Crystal, Space group, Theory, Formation energy [eV/atom]
Na2LiMoO3F3, R3, HSE06, -2.53
PbCdSn2Se3S, Cm, LDA, -0.54
ZnSb2, No. 96, PET-OMat-S (machine-learned potential), -0.01
LiCuAg3Zn4, Imm2, r2SCAN+SOC, -0.07